First-principles data

non-crystalline InGaZnO4 formed by cooling at 270 kelvin per picosecond, O atom (bonded to 2 In, 1 Ga and 1 Zn; 3.68 Å from the defect) at an O vacancy (charge +2; the missing O was bonded to 1 In and 2 Ga; nearest metals Ga at 1.6 Å, Ga at 2.1 Å, In at 2.3 Å, In at 3.3 Å and Zn at 3.6 Å)
functional: r2SCAN
remark: such values missed their lab check; a learned potential made the glass; includes a lasting rearrangement of the glass
¹⁷O quadrupole coupling constant (C_Q): 2.23 MHz
quadrupolar asymmetry: 0.55